Relaxed structures from a DFT study of the aqueous cleavage of the Zr-O bond of Zr(OH)3-OSi(OH)3 (a cluster model of a silicate of Zr) by H2O2 (keeping its O-O bond); 3 further explicit waters

They can include metastable forms and fragments. Learned potentials proposed many of the starting structures.

An intermediate (14 H, 12 O, 1 Si and 1 Zr atoms, singlet), relaxed in B3LYP-D4 in a continuum of water:
28
pbc="F F F"
O 1.765 -1.063 -1.962
Si 0.171 -0.609 -2.111
O -0.588 -1.628 -3.158
O 0.024 0.844 -2.842
O -0.392 -0.632 -0.614
Zr -0.097 -0.574 1.428
O 1.943 -1.545 0.691
O 0.935 -0.604 3.169
O 1.025 1.358 0.937
O -2.031 -0.678 2.085
O -1.599 0.733 1.968
O -2.685 2.078 -0.059
O -0.454 -2.844 1.518
O -0.256 2.759 -0.939
H 2.324 -1.168 -2.745
H -0.509 -2.58 -2.994
H -1.347 -3.173 1.326
H 2.104 -1.424 -0.276
H 1.873 -0.737 3.354
H 1.258 1.911 1.699
H -2.351 1.544 0.718
H -0.04 1.624 -2.236
H -1.204 2.644 -0.647
H -3.256 2.76 0.324
H 0.159 -3.406 1.016
H 2.748 -1.259 1.147
H -0.112 3.709 -1.063
H 0.594 1.962 0.267

An intermediate (14 H, 12 O, 1 Si and 1 Zr atoms, singlet), relaxed in B3LYP-D4 in a continuum of water:
28
pbc="F F F"
O 0.244 -2.051 -2.11
Si -1.099 -1.71 -1.257
O -2.45 -1.867 -2.168
O -1.37 -2.698 0.009
O -0.843 -0.166 -0.726
Zr 1.358 0.997 -0.048
O -0.03 2.618 -0.934
O 1.7 0.131 -1.902
O 0.17 1.01 1.701
O 2.561 2.615 0.047
O 3.218 1.407 0.608
O -0.229 -1.586 2.215
O 1.963 -1.103 0.745
O -2.141 1.746 0.594
H 0.897 -1.285 -2.133
H -2.431 -1.521 -3.073
H 2.192 -1.766 0.075
H -0.931 2.591 -0.537
H 2.595 0.13 -2.275
H 0.277 3.536 -0.859
H -0.285 -1.837 3.149
H -0.995 -2.396 0.873
H -1.566 0.362 -0.307
H -1.425 1.557 1.257
H 1.285 -1.511 1.341
H -0.213 -0.587 2.175
H -2.968 1.88 1.078
H 0.517 1.504 2.461

An intermediate (14 H, 12 O, 1 Si and 1 Zr atoms, singlet), relaxed in B3LYP-D4 in a continuum of water:
28
pbc="F F F"
O -2.311 -1.266 -1.512
Si -0.959 -1.939 -0.896
O -1.482 -3.329 -0.201
O 0.2 -2.264 -1.981
O -0.277 -0.893 0.197
Zr 1.614 0.837 0.024
O -0.031 1.984 -1.01
O 1.898 -0.369 -1.658
O 0.748 1.396 1.841
O 2.648 2.494 -0.504
O 3.493 1.54 0.258
O -2.551 1.272 -0.548
O 2.542 -0.91 1.253
O -1.718 0.557 1.914
H -2.494 -0.326 -1.269
H -0.816 -3.979 0.07
H 3.428 -1.202 0.98
H -0.999 1.772 -0.873
H 2.391 -0.043 -2.426
H 0.047 2.947 -1.089
H -3.281 1.894 -0.688
H 0.935 -1.563 -1.978
H -0.883 -0.517 0.891
H -0.811 0.977 2.045
H 1.99 -1.71 1.268
H -2.486 1.116 0.426
H -2.041 0.277 2.782
H 1.204 1.245 2.683

An intermediate (14 H, 12 O, 1 Si and 1 Zr atoms, singlet), relaxed in B3LYP-D4 in a continuum of water:
28
pbc="F F F"
O 1.527 1.698 -1.66
Si 1.73 1.127 -0.121
O 1.331 2.253 1.006
O 3.341 0.804 -0.016
O 0.785 -0.162 0.029
Zr -1.075 -0.545 0.973
O -1.4 -1.402 -1.173
O -0.781 1.048 2.261
O -3.002 -1.036 1.268
O -0.272 -1.696 2.507
O -0.434 -2.659 1.412
O -0.86 0.821 -2.668
O -1.867 1.303 -0.206
O 1.927 -2.625 0.291
H 2.03 2.469 -1.961
H 0.549 1.971 1.555
H -1.622 1.316 -1.165
H -1.195 -0.737 -1.875
H -0.497 0.848 3.165
H -2.295 -1.726 -1.36
H 0.046 1.176 -2.505
H 3.715 0.643 0.863
H 1.704 -1.679 0.106
H 2.682 -2.6 0.899
H -1.662 2.179 0.154
H -1.123 1.107 -3.555
H 0.507 -2.797 1.06
H -3.791 -1.1 0.715

An intermediate (14 H, 12 O, 1 Si and 1 Zr atoms, singlet), relaxed in B3LYP-D4 in a continuum of water:
28
pbc="F F F"
O 1.672 -2.701 -0.205
Si 2.451 -1.253 -0.437
O 3.126 -0.694 0.942
O 3.676 -1.583 -1.482
O 1.322 -0.281 -1.025
Zr -0.631 0.328 -0.976
O -0.917 0.32 1.104
O -1.082 0.134 -2.927
O 1.346 0.517 2.548
O 0.197 2.236 -0.976
O -1.24 2.53 -0.997
O -1.645 2.864 1.578
O -0.871 -1.99 -0.761
O -2.952 0.053 -0.827
H 2.113 -3.433 0.249
H 2.51 -0.223 1.569
H -0.039 -2.448 -0.486
H -1.368 1.908 1.603
H -1.873 -0.153 -3.402
H 0.496 0.467 2.028
H -0.942 3.351 2.035
H 4.356 -0.907 -1.62
H -3.328 -0.265 0.01
H -1.432 2.828 -0.051
H -1.571 -2.302 -0.166
H -1.505 -0.312 1.543
H -3.389 -0.455 -1.529
H 1.52 1.464 2.658

The products' complex (14 H, 12 O, 1 Si and 1 Zr atoms, singlet), relaxed in B3LYP-D4 in a continuum of water:
28
pbc="F F F"
O -1.535 -1.285 -2.414
Si -1.855 -2.283 -1.172
O -3.021 -3.281 -1.741
O -0.582 -3.133 -0.636
O -2.373 -1.419 0.149
Zr 1.558 0.405 -0.245
O 1.104 2.591 0.496
O 0.247 0.566 -1.8
O -0.353 0.133 1.234
O 3.137 1.472 -0.956
O 3.311 0.02 -1.209
O 2.597 0.438 1.931
O 1.471 -1.669 -0.01
O -1.339 2.7 1.637
H -0.861 -0.562 -2.229
H -3.369 -3.971 -1.157
H 2.243 -2.21 -0.238
H 1.353 3.318 -0.094
H 0.079 1.373 -2.311
H 0.21 2.799 0.865
H 3.082 -0.371 2.161
H 0.23 -2.59 -0.362
H -3.121 -0.812 0.027
H -1.443 3.103 2.513
H -1.067 -0.454 0.891
H 3.22 1.169 2.076
H -2.119 2.975 1.129
H -0.803 0.975 1.464

The reactants' complex (14 H, 12 O, 1 Si and 1 Zr atoms, singlet), relaxed in B3LYP-D4 in a continuum of water:
28
pbc="F F F"
O -2.951 -1.169 -0.299
Si -2.469 -0.131 0.876
O -2.844 1.423 0.519
O -3.381 -0.415 2.218
O -0.881 -0.305 1.133
Zr 1.041 -0.367 0.583
O 1.003 -2.336 0.039
O 0.65 0.377 -1.349
O 3.222 -0.181 -0.2
O -0.992 -2.45 -1.664
O -0.492 -1.6 -2.719
O 2.011 -0.502 2.328
O 1.199 1.93 1.005
O -0.759 2.58 -0.784
H -2.24 -1.63 -0.814
H -2.161 1.923 0.007
H -3.493 -1.338 2.491
H 1.758 -2.942 0.028
H 1.354 0.69 -1.936
H 3.945 0.024 0.414
H 3.464 0.207 -1.056
H -0.113 -0.81 -2.223
H -0.201 -2.549 -1.045
H 2.816 -0.109 2.691
H 1.12 2.207 1.931
H 0.526 2.439 0.494
H -0.827 3.248 -1.482
H -0.305 1.787 -1.184
